Computed values

At the DFT-HSE06 level, monoclinic iron indium molybdenum oxide FeInMoO6 in P21, #4 shows an average volume per atom of 13.0 A^3/atom.
According to DFT-r2SCAN, SrMgIn2O5 in C2/m has a theoretical density of 6.19 g cm⁻³, an energy relative to the most stable decomposition products of 58 meV/atom and an energy of cohesion of 4.85 eV atom⁻¹.
At the DFT-r2SCAN level, VO2F in P1 shows a magnetic moment per atom of 0.00 μB/atom.
At the PBEsol+DMFT at 600 K with a fixed double counting, paramagnetic level, tetragonal NiPt2Cd intermetallic in P4/mmm, #123 (double counting: fixed, kelvin: 600) shows a gap in the paramagnetic DMFT spectral function of 0.0 eV, an effective mass enhancement from dynamical mean-field theory of 1.90, a DMFT-calculated electronic heat capacity coefficient per f.u. of 24.5 mJ/(mol K²), a largest long-lived local moment along one axis in paramagnetic DMFT of 0.50 μ_B and a largest single-axis instantaneous local moment from dynamical mean-field theory of 1.04 μ_B.